First-principles data

GLLB-SC predicts that RhC₆N₆H₃ (space group No. 162) (+2.4% equibiaxial strain in (0001), other strain components zero) (remark: doubtful) has an average electron effective mass of 1.88 mₑ.

rev-vdW-DF2 predicts that Pb₄SSe₂Te (space group No. 12) ((001)-plane biaxial strain: +1.5%) (remark: doubtful) has an average electron effective mass of 0.13 mₑ.

SevenNet-0 (machine-learned potential) predicts that MgHg₇S₅Se₃ (space group No. 156) has a second-order elastic constant C44 of 10.22 GPa, a νH of 0.375, a vL (polycrystal) of 3.035 km/s, a polycrystalline transverse sound velocity of 1.359 km/s and an elastic-constant Debye temperature TD of 150.3 K.

PET-OMat-S (machine-learned potential) gives Ga4Al3NAs6 (space group R3m) a cell volume per atom of 22.0 Å³ per atom.

r2SCAN+SOC predicts that Ti2AlSi2 (space group Immm) has an electronic DOS in a window of about ±0.2 eV centered on the Fermi energy of 0.479 states/eV per atom.

MACE-MPA-0 (machine-learned potential) predicts that CoFe₂Zn (space group No. 99) has a formation enthalpy of 0.00 eV per atom.

PET-OMat-S (machine-learned potential) predicts that NiAuIn₄ (space group No. 123) has a cell volume per atom of 22.3 Å³ per atom.

r2SCAN predicts that TaAl6 (space group C2/m) has a cell volume per atom of 16.3 Å³ per atom.